Calculated properties

the gas-phase ligand exchange Hf(N(CH3)2)4 + SiH(CH3)3 → HfH(N(CH3)2)3 + Si(CH3)3(N(CH3)2) by PW6B95-D3(BJ)//ωB97X-D3(BJ) (remark: not checked against measurements; the saddle lies below the separated products) => H(TS) − H(separated reactants) at 298 K on the singlet (S = 0) surface 29.7 kJ/mol
reaction SiH3N(CH3)2 + CH3SH → SiH2(N(CH3)2)(SCH3) + H2 in the gas phase by CCSD(T)//ωB97X-D3(BJ) (remark: the same calculation in ωB97M-V missed its lab check on activation energies) => H(TS) − H(separated reactants) at 298 K on the singlet (S = 0) surface 163.1 kJ/mol
gas-phase reaction MoCp2 + Si(OH)(CH3)(OSiH3)2 → MoH(OSi(CH3)(OSiH3)2)Cp2, second reactant: a molecular model of a silanol beside a methyl; surface modeled: a low-k organosilicate by r²SCAN-D4//ωB97X-D3(BJ) (remark: not checked against measurements) => H(TS) − H(separated reactants) at 298 K on the singlet (S = 0) surface 3.7 kJ/mol
insertion reaction Sn(CH3)4 + GeH2 → Sn(GeH2CH3)(CH3)3 in the gas phase by PW6B95-D3(BJ)//ωB97X-D3(BJ) (remark: the same calculation in ωB97M-V missed its lab check on activation energies) => H(TS) − H(separated reactants) at 298 K on the singlet (S = 0) surface -0.1 kJ/mol
the gas-phase ligand exchange Hf(N(CH3)2)3Cp + SiH2Cl2 → Hf(N(CH3)2)2CpCl + SiH2ClN(CH3)2 by r²SCAN-D4//ωB97X-D3(BJ) (remark: not checked against measurements) => H(TS) − H(separated reactants) at 298 K on the singlet (S = 0) surface 6.3 kJ/mol
gas-phase conversion of Ti(NH2)3F to Ti(NH2)4 via protonolysis by NH3 with release of HF by PBE0-D3(BJ)//ωB97X-D3(BJ) (remark: the same calculation in ωB97M-V missed its lab check on activation energies; the saddle lies below the separated products) => H(TS) − H(separated reactants) at 298 K on the singlet (S = 0) surface 66.1 kJ/mol
bimolecular oxidative-addition reaction between Rh(CH2CHCH2)(CO)(g) and N2H4(g) producing Rh(CH2CHCH2)(NH2)2(CO)(g) by ωB97M-V//ωB97X-D3(BJ) (remark: this method missed its lab check on activation energies; spin-contaminated) => H(TS) − H(separated reactants) at 298 K on the singlet (S = 0) surface 73.2 kJ/mol
gas-phase conversion of Si(CH3)4 to Si(CH3)3(SCH3) via protonolysis by CH3SH with release of CH4 by PBE0-D3(BJ)//ωB97X-D3(BJ) (remark: the same calculation in ωB97M-V missed its lab check on activation energies) => H(TS) − H(separated reactants) at 298 K on the singlet (S = 0) surface 205.3 kJ/mol